| crystal | system | method | remark | log10 of the rate constant in cm³ molecule⁻¹ s⁻¹ (100 °C, high-pressure limit) | log10 of the rate constant in cm³ molecule⁻¹ s⁻¹ (200 °C, high-pressure limit) | log10 of the rate constant in cm³ molecule⁻¹ s⁻¹ (300 °C, high-pressure limit) | log10 of the rate constant in cm³ molecule⁻¹ s⁻¹ (400 °C, high-pressure limit) |
|---|---|---|---|---|---|---|---|
| formation of Ti(GeH2I)I3 from TiI4 and GeH2 via gas-phase insertion | - | transition-state theory with Eckart tunneling on ωB97M-V//ωB97X-D3(BJ) | this method missed its lab check on rates; in ωB97M-V at 300 °C it's limited by collisions, so only an upper bound; overstated, as the saddle lies below the reactants; may be far slower at low pressure | -9.6 | -9.5 | -9.5 | -9.4 |
| the gas-phase protolysis Mo((CH3)3CN)2Cl2 + CH3OH → Mo((CH3)3CN)2(CH3O)Cl + HCl | - | transition-state theory with Eckart tunneling on ωB97M-V//ωB97X-D3(BJ) | this method missed its lab check on rates | -19.3 | -18.3 | -17.7 | -17.2 |
| gas-phase ligand transfer SiH2(CH3)N(CH3)2 + SiH4 → SiH3N(CH3)2 + SiH3CH3 | - | transition-state theory with Eckart tunneling on PBE0-D3(BJ)//ωB97X-D3(BJ) | not checked against measurements | -48.7 | -41.4 | -36.6 | -33.2 |
| gas-phase reaction W(NH2)2Cl4 + NH3 → W(NH2)3Cl3 + HCl | - | transition-state theory with Eckart tunneling on PBE0-D3(BJ)//ωB97X-D3(BJ) | the same calculation in ωB97M-V missed its lab check on rates | -16.6 | -16.0 | -15.6 | -15.2 |
| gas-phase reaction SiCl3I + HI → SiCl2I2 + HCl | - | transition-state theory with Eckart tunneling on CCSD(T)//ωB97X-D3(BJ) | the same calculation in ωB97M-V missed its lab check on rates; its basis overbinds saddles with such heavy atoms, so the barrier is probably too low | -38.9 | -33.4 | -29.9 | -27.3 |
| gas-phase ligand exchange Ir(Me-amd)(CO)2 + SiH3N(CH3)2 → Ir(N(CH3)2)(CO)2 + SiH3N(C(CH3)(NCH3))(CH3) | Me-amd: N,N'-dimethylacetamidinate | transition-state theory with Eckart tunneling on PW6B95-D3(BJ)//ωB97X-D3(BJ) | not checked against measurements; a far lower saddle may exist | -27.6 | -25.4 | -23.9 | -22.8 |
| gas-phase reaction Si(CH3)4 + CH3OH → Si(CH3)3(OCH3) + CH4 | - | transition-state theory with Eckart tunneling on PW6B95-D3(BJ)//ωB97X-D3(BJ) | the same calculation in ωB97M-V missed its lab check on rates | -40.2 | -34.6 | -30.9 | -28.3 |
| gas-phase reaction BHCl2 + H2 → BH2Cl + HCl | - | transition-state theory with Eckart tunneling on PW6B95-D3(BJ)//ωB97X-D3(BJ) | the same calculation in ωB97M-V missed its lab check on rates | -31.2 | -27.1 | -24.4 | -22.5 |